Calculated properties

According to PBEsol, RuNb$_2$Cr$_2$N$_5$ (Imm2) has a magnetic moment per atom of 0.46 μ_B/atom.

At the r2SCAN level, CoNi$_{12}$Ga$_3$ (P4/mmm) shows a magnetic moment per atom of 0.45 μ_B/atom.

According to r2SCAN, TiMoNbO6 (P-31c) (remark: not the ground state) has a magnetic moment per atom of 0.33 μ_B/atom.

According to r2SCAN, AgSmSe$_2$ (R$\bar{3}$m) (in the unit cell of NaSmSe$_2$) has a magnetic moment per atom of 1.26 μ_B/atom.